Computed values

Compound; Space group; System; Theory; Remark; Result
reaction P2* → 2 P* on Al-terminated θ-CuAl2(001); -; -; harmonic transition-state theory on optB88-vdW//rev-vdW-DF2; the same calculation in rev-vdW-DF2 missed its lab check on barriers; log10 of the site-normalized backward rate constant in s⁻¹ at unit coverages, 300 °C -0.3
F on O's site in amorphous InGaZnO4 (cooled at 3 K/ps); -; at an O site originally bonded to Ga at 1.88 Å, Zn at 2.02 Å, Zn at 2.10 Å, In at 2.29 Å, Fermi level at the conduction band minimum, against ½F2 and ½O2; r2SCAN; "a learned potential made the glass; not checked against measurements; one site in one model"; energy required to form the defect in charge state +1 -1.10 eV
reaction Ti(N(CH3)2)(Cp)* → Ti(Cp)* + N(CH3)2* on Al-terminated Al3Ti(110); -; -; harmonic transition-state theory on rev-vdW-DF2; "this method missed its lab check on barriers; the program warned about an electronic state"; "log10 of the rate constant of the forward reaction in s⁻¹ at 200 °C 4.0; log10 of the rate constant of the forward reaction in s⁻¹ at 300 °C 5.6; log10 of the rate constant of the forward reaction in s⁻¹ at 400 °C 6.8; log10 of the site-normalized backward rate constant in s⁻¹ at unit coverages, 300 °C 4.9"
gas-phase reaction Al(CH2CHCH2)(N(CH3)2)2 → AlH(CH2CHCH2)(N(CH3)2) + CH3NCH2; -; -; RPBE//PBE0-D3(BJ); not checked against measurements; ΔH_r(T = 298 K) 121.6 kJ/mol
the aqueous cleavage of the Si-Si bond of Si(SiH3)F2-SiH3 (a cluster model of silicon) by HF with HCl; -; 3 further explicit waters, etchant at 1 mol/L, its parts already together, associative path; ωB97M-V/C-PCM//B3LYP-D4; this method missed its lab check; "free energy of the pre-reaction complex with respect to the isolated reactants at 25 °C 29.2 kJ/mol; Gibbs energy of activation for TS1 measured from the separated reactants (Si-F formation and H transfer, 25 °C) 54.0 kJ/mol; free energy of the adduct intermediate relative to the isolated reactants at 25 °C 56.0 kJ/mol; free energy of the second transition state (Si–Si bond breaking with hydrogen transfer) with respect to the isolated reactants at 25 °C 129.6 kJ/mol; ΔG(separated reactants → product complex) at 25 °C -98.9 kJ/mol"
substitutional F at the O site in an amorphous HfO2 stack between TiN(111) electrodes with 5.2 extra O/nm²; -; 1.9 Å from the electrode's outer plane at interface 1, at a site bonded to 1 Hf + 3 Ti, 8.6×10¹³ per cm²; HSE06; "one site in one model; the defect moves or rebonds away from this site; includes a wider rearrangement of the stack; another form of the defect shifts it differently; run without spin; only its sign was checked against measurements"; change in the barrier to electrons at the gate electrode (positive when the effective work function goes up) 0.63 eV
a-InZnO (In:Zn = 1:1); -; "O atom (neighbours Zn at 1.99 Å (which has 4 O), Zn at 2.07 Å (4 O), In at 2.18 Å (6 O), In at 2.26 Å (4 O); 2.71 Å from the defect) at an O vacancy (charge +1; the missing O was bonded to 2 In and 1 Zn; nearest metals In at 2.0 Å, Zn at 2.1 Å, In at 2.2 Å, In at 3.1 Å and In at 3.3 Å)"; LAK on r2SCAN geometries; "a learned potential made the glass; it may ionize in a larger cell; this form is never the stable one in HSE06"; "atomic s spin population ρ_s in the PAW sphere 0.005 electrons; p-projected spin density integrated over the atomic PAW sphere 0.061 electrons"
polar orthorhombic HfO2 (space group 29) with cation-site Sr at 3.12% and compensating O vacancies on 1.56% of the O sublattice; -; (111) film at 0% biaxial strain, one quasi-random Hf31SrO63 cell, uniform polarization reversal with oxygen crossing the cation planes, through Pbcm; r2SCAN+rVV10; "this method missed its lab check; real films switch at far lower fields"; "E_c,int from the path's maximum slope, forward direction 19.6 MV/cm; backward-switching intrinsic E_c, from the steepest gradient of the energy–polarization path 18.1 MV/cm"
free-standing (100) slab of polar orthorhombic (Pca21) Hf0.5Zr0.5O2 with 2 cation layers; -; polar axis c, Hf and Zr in alternate planes, in-plane lattice relaxed, with areas as cut, bare, faces named by its polarization as cut; r2SCAN+rVV10; "not checked against measurements; the film left that phase as it relaxed, and what it became depends on the search"; "slab energy in excess of the bulk crystal divided by the total area of both surfaces 1.067 J m-2; ΔE_tot w.r.t. the bulk P21/c phase 888.0 meV per cation; vacuum level step across the film (positive-polarization side minus negative-polarization side) 0.00 eV"
amorphous HfO2 with 6.7 OH per nm²; -; "reaction C4H9S* + H* → BuSH at a full inhibitor layer of butanethiol (bound by BuSH + OH* → C4H9S* + H2O; 3.3 per nm²), 1.19 nm² cell"; transition-state theory on optB88-vdW//r2SCAN+rVV10; "r2SCAN+rVV10 missed its lab check on layers' densities and losses; one patch of a glass that a learned potential made"; "forward Arrhenius activation energy at 250 °C 0.77 eV; log10(k_f/s⁻¹) at 250 °C 5.2; decadic logarithm of the reverse reaction rate constant, k in s⁻¹, at 250 °C 12.7; activation energy from the local Arrhenius slope for gaseous product desorption at 250 °C 1.45 eV; common logarithm of k_des in s⁻¹ for the volatile product at 250 °C 3.8"
clean Si-Co-Si trilayer-terminated CoSi2(111); -; "Cl atom (in Cl3Hf; bonded to Hf) of reacted HfCl4 (split into Cl3Hf (on Co and Si) and Cl (on Co and Si)), coverage 0.91 per nm²"; r2SCAN ΔSCF on r2SCAN+rVV10 geometries; "its lab check passed, but had no case like this; other products may be lower"; binding energy of the Cl 2p3/2 photoemission line (zero at the Fermi level, calibrated using one measured line) 198.25 eV
4H-SiC; -; N atom occupying a C lattice site, 4H polytype, hexagonal (h) C site, charge +1, no free-carrier scattering, 1e20 defects/cm³, averaged over directions; PBEsol (partly with r2SCAN force constants) + T-matrix and Boltzmann transport; "the same calculation in r2SCAN missed its lab check on dopants that give free carriers; the defect's scattering is probably a little low"; lattice thermal conductivity κ_L at room temperature including only the force-constant perturbation of the defect 412 W/m·K
pyrite-type NiAs2; Pa-3; r2SCAN structure; r2SCAN + SOC + Boltzmann transport with a constant mean free path; the same calculation in r2SCAN missed its lab check; 295 K ordinary Hall coeff. (low field, − for electrons, + for holes) 17.3 ×10⁻¹⁰ m³/C
elementary step *BH → *B + *H on Cu(111); -; -; harmonic transition-state theory on r2SCAN+rVV10//rev-vdW-DF2; the same calculation in rev-vdW-DF2 missed its lab check on barriers; "log10 of the rate constant of the forward reaction in s⁻¹ at 200 °C 1.0; log10 of the rate constant of the forward reaction in s⁻¹ at 300 °C 3.1; log10 of the rate constant of the forward reaction in s⁻¹ at 400 °C 4.6; log10 of the site-normalized backward rate constant in s⁻¹ at unit coverages, 300 °C 10.0"
Ru (0001), bare; -; "TiCl4 adsorbed on a full inhibitor layer of bis(dimethylamino)dimethylsilane (bound by SiMe2(NMe2)2 → SiC6H17N2* + ½ H2; 1.9 per nm²), 1.57 nm² cell"; transition-state theory on r2SCAN+rVV10; "not checked against measurements; it binds more strongly between the inhibitors; the adsorbed precursor is ionized, so this holds only at about one per cell; with estimated vibrations"; "Arrhenius E_a for molecular desorption at 250 °C 0.89 eV; log10 of the desorption prefactor of the molecularly adsorbed species in s⁻¹ at 250 °C 16.2; log10[k_des,mol (s⁻¹)] at 150 °C 5.5; log10[k_des,mol (s⁻¹)] at 250 °C 7.6; log10[k_des,mol (s⁻¹)] at 350 °C 9.0"
α-cristobalite SiO2 (101) with silanol number α_OH = 4.9 nm⁻² (single silanols); -; "C atom (in C2H5Cl2HfO2; bonded to 2 H, O and C; one of 2 alike) of the adsorbed product of the step O-HfCl3* + glycol → O-HfCl2(OCH2CH2OH)* + HCl (earlier: HfCl4 binds at O-H and loses Cl as HCl), coverage 0.61 per nm²"; HSE06 ΔSCF on r2SCAN+rVV10 geometries; "its lab check passed, but had no case like this; the product may have lower forms"; carbon 1s ionisation energy referred to the adsorbate-free surface's vacuum level after calibration against a single measured line 292.60 eV
uncovered Pd(111) surface; -; etch step SF6(g) → F (on 1 Pd) + F (on 3 Pd) + SF4 (on 1 Pd), where the SF4 is held only through its F, with no bond from its S to the surface (SF6 breaking its S-F bond), 1.05 nm² cell; transition-state theory on r2SCAN+rVV10; "not checked against measurements; r2SCAN+rVV10's magnetism here may be an artefact"; "log10 of the rate of passing over the activation barrier in s⁻¹ per available site, gas reactant at 1 Torr, 25 °C -2.3; log10 of the rate of passing over the activation barrier in s⁻¹ per available site, gas reactant at 1 Torr, 250 °C 0.7; log10 of the rate of passing over the activation barrier in s⁻¹ per available site, gas reactant at 1 Torr, 600 °C 2.6; log10 of the first-order rate constant in s⁻¹ for reaction of the adsorbed reactant at 25 °C 3.0; log10 of the first-order rate constant in s⁻¹ for reaction of the adsorbed reactant at 250 °C 7.9; log10 of the first-order rate constant in s⁻¹ for reaction of the adsorbed reactant at 600 °C 10.6"
an adlayer of CH3 on Si-terminated IrSi(011) (axes b < a < c); -; 1.57 nm² cell; RPBE//rev-vdW-DF2; "not checked against measurements; the surface itself rearranges; a forced packing, past saturation"; mean adsorption energy (per adsorbate, negative for favorable adsorption) at a surface density of 12.7 nm⁻² -0.79 eV
AlRu; Pm-3m; in shear on (112) along [11-1], other stresses relaxed; r2SCAN; run without spin, though a magnetic state lies lower at the highest stress; "length of the most stretched Ru–Al bond at 0% shear strain 2.582 Å; length of the most stretched Ru–Al bond at 1.4% shear strain 2.591 Å; length of the most stretched Ru–Al bond at 3.5% shear strain 2.606 Å; length of the most stretched Ru–Al bond at 7% shear strain 2.638 Å; length of the most stretched Ru–Al bond at 10.5% shear strain 2.679 Å; length of the most stretched Ru–Al bond at 14% shear strain 2.728 Å"
one Ar atom on free-standing graphene with a divacancy whose 4 rim atoms are replaced by O; -; -; transition-state theory on HSE06-D3(BJ) on r2SCAN+rVV10 geometries; "not checked against measurements; rough, by a factor of ten or more; no tunnelling"; "log10(k/s⁻¹) for crossing the permeation barrier, per pore, from the gas at 1 bar and 25 °C -94.6; log10(k/s⁻¹) for crossing the permeation barrier, per pore, from the gas at 1 bar and 400 °C -38.7"
a-SiO2 (1 OH per 6 Si, Si36O75H6 supercell); -; reaction Si-OH + NH3 → Si-NH2 + H2O of one molecule with one Si-OH bond, mean over 3 typical bonds; PBE0-D3(BJ) on r2SCAN+rVV10 geometries; "barely checked against measurements; the glass is a bond-switching model; probably about 0.2 eV too low, to judge by coupled cluster on molecules"; "relative TS energy ΔE_TS (w.r.t. the gas-phase reactant and guest-free glass) 1.26 eV; reaction barrier measured from the molecule's most stable state beside the bond 1.60 eV"
hydrogen interstitial near the heterointerface of an amorphous SiO2 film on amorphous InGaZnO4; -; 0.6 Å into the amorphous SiO2 from interface 2, bonded to 1 O at charge +1, bonded to 1 In + 1 Zn at charge -1, Fermi level at the VBM of amorphous InGaZnO4, against H2 molecules; r2SCAN; "one site in one model; includes a wider rearrangement of the stack; its depth differs with its charge; not checked against measurements"; formation energy of the -1 charge state 3.08 eV
gas-phase ion-pair formation e⁻ + TiCp(OMe)3 → Ti(OMe)3⁺ + Cp⁻ + e⁻; -; -; ωB97M-V//ωB97X-D3(BJ); not checked against measurements; thermochemical threshold at 0 K 7.82 eV
reaction of adsorbed cyclo[C(CHCH3)CHCHCHCH] with adsorbed O to adsorbed cyclo[C(CHCH2)CHCHCHCH] and OH on Rh(211); -; -; harmonic transition-state theory on r2SCAN+rVV10//rev-vdW-DF2; "the same calculation in rev-vdW-DF2 missed its lab check on barriers; the slab's lower magnetic state isn't used"; "log10 k_fwd (s⁻¹ per site, unit coverages) at 200 °C 1.2; log10 k_fwd (s⁻¹ per site, unit coverages) at 300 °C 3.1; log10 k_fwd (s⁻¹ per site, unit coverages) at 400 °C 4.5; log10 of the site-normalized backward rate constant in s⁻¹ at unit coverages, 300 °C -1.6"
unsupported (11-20) slab of corundum-type α-Al2O3 (space group R-3c) containing 6 cation layers; -; indexed on a 4.8 × 4.8 × 13.0 Å cell, with 2 × (O replaced by NH) on each face per 36 Å² cell; r2SCAN+rVV10; not checked against measurements; "surface stress along the 5.12 Å cell edge (tensile positive) -0.80 N/m; surface stress ⊥ 5.12 Å cell edge (+ tensile, − compressive) 1.35 N/m; shear surface stress abs(f_12) (axis 1 along the 5.12 Å lattice vector) 1.37 N/m"
amorphous Ga-Zn oxide (Ga:Zn = 1:2); -; "Zn atom (bonded to 4 O; 3.92 Å from the defect) at interstitial H (charge +1; as a hydroxyl; nearest metals Ga at 2.4 Å, Zn at 2.5 Å, Zn at 2.6 Å, Ga at 2.8 Å and Zn at 3.1 Å)"; LAK on r2SCAN geometries; "such values missed their lab check; a learned potential made the glass"; ⁶⁷Zn quadrupolar coupling constant C_Q 19.8 MHz
reaction Ti(N(CH3)2)2Cl2* + SiI3* → Ti(N(CH3)2)2Cl* + SiClI3* on Si-terminated C54-TiSi2(111); -; -; optB88-vdW//rev-vdW-DF2; "the same calculation in rev-vdW-DF2 missed its lab check; a lower path, on which other bonds change too, may exist; further bonds break past the saddle"; activation energy E_a (reference: reactants adsorbed separately) 1.72 eV
Si; -; Cr on a lattice site, charge -1, spin 3/2, about C3v symmetry, nucleus: Cr with 4 Si at 2.43 Å, part of the defect and with the most spin; PBEsol on HSE06 geometries; not checked against measurements; C_Q(⁵³Cr) 16.7 MHz
gas-phase reaction Hf(NiPr2)4 → Hf(NHiPr)(NiPr2)3 + propene; -; -; transition-state theory on ωB97M-V//PBE0-D3(BJ); not checked against measurements; "log10 of the HPL rate constant k∞ in s⁻¹ at 200 °C -17.7; log10 of the HPL rate constant k∞ in s⁻¹ at 300 °C -12.3; log10 of the HPL rate constant k∞ in s⁻¹ at 400 °C -8.5"
amorphous In-Ga-Zn oxide (In:Ga:Zn = 1:3:6); -; "Zn atom (neighbours O at 1.94, 1.94, 2.00 and 2.09 Å; nearest metal Zn at 2.79 Å), defect-free, quenched sample 3"; HSE06 ΔSCF on r2SCAN geometries; "not checked against measurements; a learned potential made the glass"; Zn 2p core-level binding energy shift relative to the Zn average in the defect-free film 0.02 eV
N on O's site in amorphous In-Ga-Zn oxide (In:Ga:Zn = 2:1:3); -; mean over sites; HISS; "a learned potential made the glass; not checked against measurements, and a related check on crystals missed; the sites that gave a value needn't be typical"; "ΔE for filling V_O with ½N2 (q = 0 → -1, E_F = E_CBM, negative if favorable) 0.21 eV; ΔE for filling V_O with ½N2 (q = +2 → -1, E_F = E_CBM, negative if favorable) -0.12 eV"
CHC adsorbed on (100)-oriented CoSi with Co/Si termination after predeposition of 12.8 Si atoms/nm²; -; 1.17 nm² cell; rev-vdW-DF2; -; "d(C_ads–Si_surf), shortest 1.86 Å; d(C_ads–Co_surf), shortest 2.14 Å; d(C–C) in the adsorbate 1.51 Å; d(C–H) in the adsorbate 1.10 Å"